Computed values

Calculations on CsNpSe2 [P63/mmc] with r2SCAN+rVV10 yield a Cs 5p electron count per atom (filled states) of 6.0, a band center ε_5p − E<sub>VBM</sub> of occupied Cs states of -9.61 eV, a Np 6d electron count per atom (filled states) of 1.9, a Np 5f electron count per atom (filled states) of 4.2, a band center ε_5f − E<sub>VBM</sub> of occupied Np states of -0.72 eV and a Se 4p electron count per atom (filled states) of 4.8.
Calculations on RhMgSr<sub>2</sub>O<sub>6</sub> [I4/m] with r2SCAN meta-GGA yield an asymptotic Curie temperature of -307 K.
With r2SCAN+SOC, we obtain for GeOSe [P-4] a bandgap (r2SCAN, SOC included) of 2.03 eV.
With r2SCAN meta-GGA, we obtain for Zn<sub>8</sub>AgLa<sub>3</sub> [R3m] a modulus of rigidity of 11.8 GPa, an elastic modulus of 33.4 GPa, a Poisson's ratio of 0.41, a theoretical density of 7.31 g/cm3, a B of 62.4 GPa and an A<sub>U</sub> of 0.90.